Computed values

r2SCAN predicts that amorphous Co₆₃Nb₂₀P₁₇ alloy (remark: a learned potential made the glass) has a mass density (ρ) of 8.303 g/cc, a mean coordination number (MCN) of 12.0, a mean nearest-neighbour bond distance of 2.581 Å and a ΔE_form of -0.193 eV/atom.